Crystal, Space group, Theory, Density of states at the Fermi level with spin-orbit coupling [per eV per atom], Cohesive energy including spin-orbit coupling [eV/atom]
PtCuZn₂, "P4/mmm, no. 123", r²SCAN, 0.34, 3.37